| compound | space group | system | functional | remark | result |
|---|---|---|---|---|---|
| TiBr2* → TiBr* + Br* on N/Ti-terminated TiN(100) | - | - | r2SCAN+rVV10//rev-vdW-DF2 | the same calculation in rev-vdW-DF2 missed its lab check | reaction barrier measured from the adsorbed reactant 1.35 eV |
| Cl atom loss from gaseous SiCl2(PH3) to form SiCl(PH3) | - | - | ωB97M-V//ωB97X-D3(BJ) | not checked against measurements | BDE at 0 K 4.24 eV |
| ZnO | - | Zr dopant on a Zn site, charge +2, no free-carrier scattering, 1e20 defects/cm³ | HSE06 (partly with r2SCAN force constants) + T-matrix and Boltzmann transport | the same calculation in r2SCAN missed its lab check on dopants that give free carriers; the defect's scattering is probably a little low; the change in the bonds probably reaches beyond the atoms calculated | average inverse relaxation time for phonon-defect scattering at 1.5 THz 41 ns⁻¹; average inverse relaxation time for phonon-defect scattering at 2 THz 67 ns⁻¹; average inverse relaxation time for phonon-defect scattering at 3 THz 45 ns⁻¹; average inverse relaxation time for phonon-defect scattering at 4 THz 41 ns⁻¹ |
| NH2/NH-terminated amorphous Si3N4 (4.3 NH2/nm², 4.3 NH/nm²) | - | reaction aniline → NHPh* + H* (by N-H scission, opening one of the surface's Si-N bonds), 1.16 nm² cell, gas at 10 Pa | transition-state theory on rev-vdW-DF2//r2SCAN+rVV10 | this method missed its lab check on sticking probabilities; its edge-sharing tetrahedra may be unusually reactive; one patch of a glass that a learned potential made; the adsorbed and transition states count from slightly different forms of the surface; the slab has a lower form | Arrhenius activation energy referenced to the adsorbed state at 250 °C 1.42 eV; lg(k/s⁻¹) for the reaction starting from the adsorbed state, 250 °C -1.8; log10 of the forward rate per site in s⁻¹ at 250 °C, ignoring the reverse reaction -7.7 |
| clean (111) surface of rhodium | - | C atom (in C2H6In; bonded to 3 H and In; one of 2 alike) of the adsorbed product of the step InMe3 → InMe2* + Me*, coverage 1.01 per nm² | r2SCAN ΔSCF on r2SCAN+rVV10 geometries | not checked against measurements; the product may have lower forms | chemical shift ΔE_b of the C 1s core level, vacuum-referenced by adding the adsorbate-free surface's work function, relative to C bound to 3 H and In in an isolated In(CH3)3 molecule -1.42 eV; initial-state part of the C 1s shift (relative to C bonded to 3 H and In in gaseous InMe3, after adding the adsorbate-free surface's work function) 0.84 eV; final-state (screening) part of the C 1s shift (relative to C bonded to 3 H and In in gaseous InMe3, after adding the adsorbate-free surface's work function) -2.26 eV |
| cyclo[CH(SiI3)CHCHCHCH] adsorbed on silicon-terminated C54-TiSi2(111) | - | - | rev-vdW-DF2 | - | minimum adsorbate–surface C–Si distance 1.98 Å; longest I-Si bond length in the adsorbate 2.48 Å; length of the Si–C bond in the adsorbed state 1.91 Å; maximum C-C bond length within the adsorbate 1.55 Å |
| H-covered AlN(000-1) | - | reaction InCH3(g) → InCH3* (adsorption of a growth species), H on three top atoms in four, 1.00 nm² cell | rev-vdW-DF2//r2SCAN+rVV10 | not checked against measurements | adsorption energy (negative if bound) -1.08 eV |
| the gas-phase oxidative addition CuI + H2 → CuH2I | - | - | ωB97X-D3(BJ) | a species has a lower, rearranged form; the path may end in a higher isomer of the product; a species is a high-lying triplet, not what would really form | cleaved H-H bond distance in the product 3.13 Å; residual Mayer bond order of the cleaved H-H bond in the product 0.04; Cu-H distance (shorter new bond in the product) 1.52 Å; Cu-H Mayer bond order (shorter new bond in the product) 0.72; Cu-H distance (longer new bond in the product) 1.62 Å; Cu-H Mayer bond order (longer new bond in the product) 0.56 |
| Ge | - | divacancy (V_Ge–V_Ge), at the measured lattice, charge -1, spin 1/2, about Cs symmetry, nucleus: Ge with 3 Ge at 2.47 to 2.54 Å, 4.49 Å from the atom with the most spin, mean of 2 alike | DD-PBE0 on HSE06 geometries | this charge is never the stable one; may be spin-contaminated | net spin within the atom's Voronoi cell 0.070 electrons |
| a single Cu adatom on two layers of pseudomorphic Ni on Co(0001) | - | - | RPBE | not checked against measurements; the added element's arrangement is assumed | minimum activation energy for surface diffusion by hopping 0.059 eV |
| monoclinic ZrO2 | - | Fe interstitial defect | G0W0@r2SCAN + r2SCAN relaxation energies | a lower state may be missing; less sure for a partly filled d or f shell; a charge may not be stable; the host's gap may be too narrow; not converged with the cell's size; not checked against measurements | ε(1-/2-) − E_v 5.11 eV |
| wz-AlN:Mg,Zr with 8.33% Mg and 8.33% Zr as percentages of all cation sites | - | (0001) film at +2% biaxial strain, one quasi-random Al40Mg4Zr4N48 cell | HSE06 on r2SCAN+rVV10 geometries | this method missed its lab check | calculated band gap (counting any defect levels) 3.6 eV |
| monoclinic HfO2 | P21/c, no. 14 | F–S defect pair (F_i–S_O), charge +1, on the O site with 3 Hf at 2.04 to 2.14 Å, atom: F with 3 Hf at 2.16 to 2.44 Å, 5 O at 2.36 to 2.75 Å and 1 S at 2.58 Å, part of the defect | r²SCAN | - | net Bader charge on F in the ground state -0.81 e |
| rupture of the Hf–N bond of Hf(OH)3-NH2 (a molecular model of the oxidised surface of hafnium nitride) by the HF2⁻ anion in water | - | 3 further explicit waters, etchant at 1 mol/L, a path on which the metal first binds the new group | ωB97M-V/C-PCM//B3LYP-D4 | this method missed its lab check; the metal has fewer neighbors than in many solids, so may react far more easily than its film; the metal may hold too few waters; ωB97M-V's barriers on metals are below measured ones | ΔG‡(25 °C, largest rise from reactants or any earlier minimum) 64.9 kJ mol⁻¹; log₁₀(k_TST/s⁻¹) per bond (25 °C, [etchant] = 1 M) 1.4 |
| YNiGe | Pnma, no. 62 | r2SCAN structure, axes b < a < c | r²SCAN | - | Fermi velocity averaged over the Fermi surface 4.21 ×10⁵ m/s |
| an adatom of H on the Se face on free-standing monolayer MoSSe (Janus 2H) | - | - | r2SCAN+rVV10 | the same atoms are lower as another defect; not checked against measurements | binding energy of the free neutral atom to the sheet (positive if bound) 0.56 eV |
| c-C5H5(a) + O(a) → c-[CCHCHCHCH](a) + OH(a) on Mo(110) | - | - | rev-vdW-DF2 | this method missed its lab check | activation barrier with respect to the separately adsorbed reactants 1.51 eV |
| gaseous Ir(CO)(CNMe) | - | name: carbonyl(methyl isocyanide)iridium | CCSD(T)//ωB97X-D3(BJ) | not checked against measurements; includes a large, rough spin-orbit shift | electron affinity (vertical) 0.65 eV |
| H interstitial in 4:1:1 (In:Ga:Zn) amorphous In-Ga-Zn oxide | - | 174-atom sample no. 3 | HSE06 + transition-state theory with r2SCAN prefactors | a learned potential made the glass; the activation energy is too high, to judge by measurements | Arrhenius activation energy of the defect diffusivity (q = +1, 100–400 °C) 1.35 eV; log10 of the pre-exponential factor of the diffusion coefficient in cm²/s, q = +1, from 100 to 400 °C -1.1 |
| Ge-doped InP (F-43m, 6.25% of In sites substituted, 1.2×10²¹ cm⁻³) | - | periodic array of neutral dopants, at the undoped r2SCAN+rVV10 lattice, no spin-orbit coupling | TASK on r2SCAN geometries | not checked against measurements; its carriers are neither clearly free nor bound | spin magnetic moment per dopant atom 0.82 Bohr magnetons; atom-resolved magnetic moment M(Ge) 0.17 Bohr magnetons; magnetic moment μ_NN on the neighbors of Ge 0.26 Bohr magnetons |
| the gas-phase ion-pair formation e⁻ + AlF2Cl → AlFCl⁺ + F⁻ + e⁻ | - | - | ωB97M-V//ωB97X-D3(BJ) | not checked against measurements | thermodynamic threshold energy at 0 K 11.41 eV |
| clean Si(111)-2×2 with adatoms | - | band of the antisymmetric deformation of CH3 bonded to Si (2 modes per cell) at the reacting site after the step SiH3CH3(g) → SiH2CH3* + H* (at an adatom and the nearest rest atom (bare Si and bare Si)), 1.5 nm² cell | r2SCAN+rVV10 | not checked against measurements; this method's intensities are noisy on Si and Ge, and weak ones by twofold or more; the product may have lower forms | I_IR per cell (E ⊥ surface) 0.5 km/mol |
| free-standing (001) slab of monoclinic (P21/c) Hf0.5Zr0.5O2 with 6 cation layers | - | Hf and Zr in alternate planes, with 3 H2O taken up on each face per 27 Å² cell | r2SCAN+rVV10 | not checked against measurements; some molecules are loosely bound and turn easily; sensitive to the arrangement of H; the k-mesh can miss a band edge | ionization energy of the surface with the higher vacuum level 5.97 eV; ionization energy of the surface with the lower vacuum level 5.73 eV; electron affinity (EA) at the higher-vacuum-level face 1.59 eV; electron affinity of the surface with the lower vacuum level 1.35 eV; calculated band gap (counting any surface states) 4.4 eV |
| CHCHC* on mixed Ru/Si-terminated RuSi(110) (CsCl structure) | - | - | rev-vdW-DF2 | this method missed its lab check | formation energy (reference species: CH4(g), H2(g)) 3.82 eV |
| Ni(111) with adsorbed B2H6 and no other surface species or termination layer | - | coverage 1.20 per nm², reacted: split into B2H5 (on Ni) and H (on Ni), 2 B-H bonds opened | RPBE | the same calculation in r2SCAN+rVV10 missed its lab check; other products may be lower | reaction energy for chemisorption from the gas, with reaction at the surface (negative = exothermic) -1.34 eV |
| gas-phase EI fragmentation pathway CHF2CHF2 + e⁻ → CHF2CF2 + H⁺ + 2e⁻ | - | parent molecule: 1,1,2,2-tetrafluoroethane | CCSD(T)//ωB97X-D3(BJ) | - | thermodynamic threshold energy at 0 K 18.02 eV |
| amorphous In-Ga-Zn-O (In:Ga:Zn = 3:1:2) | - | Ga atom (bonded to 4 O; 2.29 Å from the defect) at an O vacancy (charge +2; the missing O was bonded to 1 In, 2 Ga and 1 Zn; nearest metals Zn at 2.0 Å, In at 2.1 Å, Ga at 2.2 Å, Ga at 2.3 Å and In at 3.7 Å) | r²SCAN | such values missed their lab check; a learned potential made the glass; includes a lasting rearrangement of the glass | C_Q (e²qQ/h) of ⁷¹Ga 29.8 MHz; asymmetry η_Q of the quadrupole coupling tensor 0.12 |
| cyclic C(CF3)CHC(CF3)OSiHO adsorbed on the Ir(111) surface | - | - | r2SCAN+rVV10//rev-vdW-DF2 | the same calculation in rev-vdW-DF2 missed its lab check | formation energy w.r.t. HF(g), CH4(g), H2O(g), SiH4(g) and H2(g) 5.72 eV |
| gaseous BHF2 | - | name: difluoroborane | CCSD(T)//ωB97X-D3(BJ) | - | vertical ionization energy 14.49 eV |
| pair of neutral La and Bi atoms in vacuum | - | lowest electronic state found, spin-unrestricted | scalar-relativistic LDA | unlike r2SCAN's | number of excess majority-spin electrons at a distance of 0.7 Å 4; number of excess majority-spin electrons at a distance of 2.2 Å 0.00 |
| gas-phase reaction CH2CHNH2 → CH2CH + NH2 | - | - | a collision-limit estimate on PBE0-D3(BJ) with Lindemann falloff | not checked against measurements | log k upper limit (base 10, k in s⁻¹) at 300 °C and 100 Pa N2 -20.8 |
| gas-phase dissociation MoCl4(NCMe) → MoCl4 + MeCN | - | NCMe: acetonitrile | r2SCAN-D4//ωB97X-D3(BJ) | not checked against measurements | BDE at 0 K 0.80 eV |